DFT results

We ran ωB97M-V//r²SCAN+rVV10 on chlorotrimethylsilane adsorbed on methylated a-SiO2 slab modeling SiOCH, bearing 2.8 Si-CH3 groups and 1.4 OH groups per nm² (in-plane cell area 1.45 nm²) (remark: not checked against measurements; one patch of a glass that a learned potential made; the slab may have a lower form) and found that its molecular adsorption energy (negative if bound) is -0.64 eV.